DFT results

At the rSCAN level, the (110) surface plane of 3C-gallium(III) phosphide (15.4 Å slab) shows an electron affinity of 4.28 eV. When the (110) surface of GaP (F-43m) is measured, the electron affinity is 3.45 eV (single crystal, (110) face, cleaved surface, approximate preliminary value, photoemission).

At the DFT (r2SCAN) level, a sheet of In6Te3Se2S (Cm) (2 layers) (remark: doubtful) shows an electron affinity of 4.13 eV.

At the DFT (PBEsol) level, the (001) surface plane of Al2Si2O7 (C2/c) (8.8 Å slab) shows an electron affinity of 2.21 eV.

According to DFT (PBE), the (11-20) surface plane of ScInO3 (R3c) (8.2 Å slab) has an electron affinity of 4.57 eV.

According to RPBE, the (100) surface plane of ZnHgCdTe3 (Imm2) (6.7 Å slab) has an electron affinity of 3.41 eV.

At the PBE+U level, the (100) surface plane of titania(B) (5.8 Å slab) shows an electron affinity of 4.33 eV. As measured, TiO2 (rutile, P42/mnm) has an electron affinity of 4 eV (single crystal, derived from Au barrier height, assuming effective mass 9 m0, Au Schottky barrier).

According to WC, the (010) surface plane of Ga3InAs3Sb (Cm) (6.3 Å slab) has an electron affinity of 4.76 eV.

According to DFT (PBEsol), the (11-20) surface of GaAl2PAs2 (P3m1) (5.9 Å film) has an electron affinity of 5.09 eV.